Computed values

V_O near the orthorhombic Hf0.5Zr0.5O2(100)/amorphous SiO2 interface, 1.9 angstroms inside the SiO2 (amorphous) from interface 1; r2SCAN meta-GGA (remark: one site in one model; a metastable level in HSE06; the defect moves or rebonds away from this site; a nearby site is lower; a lower state of another sort isn't counted; the same calculation in HSE06 missed its lab check); transition level above valence band of orthorhombic Hf0.5Zr0.5O2 (+2/+1): 2.37 eV
(V_O + H) near the interface of amorphous Al2O3 with overlying orthorhombic Hf0.5Zr0.5O2(100), 0.7 angstroms inside the Al2O3 (amorphous) from interface 1; HISS (remark: one site in one model; a metastable level in HSE06; the passivant doesn't stay bonded at the defect; its depth differs with its charge; the same calculation in HSE06 missed its lab check); transition level above valence band of orthorhombic Hf0.5Zr0.5O2 (+3/+2): 4.86 eV